DFT results

Crystal  Symmetry  Method  Softest optical mode frequency at q = 0 (negative if unstable) [cm-1]
Hg2Cd2S2TeSe  P4/mmm  PET-MAD-S 1.6 (machine-learned potential)  -27.68
Nb7Ni  I4/mmm  MACE-MPA-0 (machine-learned potential)  96.40